First-principles data

With optB88-vdW, we obtain for Rh₂CuAl₃ (P4/mmm, no. 123) an electronic density of states near the Fermi level (within about 0.2 eV) of 0.251 states/eV per atom.
Calculations on orthorhombic FeSi₂ ((010) plane strained biaxially by -3%) with HSE yield a computed bandgap of 1.71 eV. As measured, unstrained FeSi2 (Cmce) has a band gap of 0.88 eV (thermal gap, extrapolated to 0 K, intrinsic resistivity).
Calculations on MgZnPbCrO6 (R3) with GGA-PBEsol yield a cell volume per atom of 11.9 A^3/atom.
Calculations on Ag₂MnSiSe₄ (I-4, no. 82) with r²SCAN yield a maximum spin magnetic moment on a single atom of 4.356 μ_B.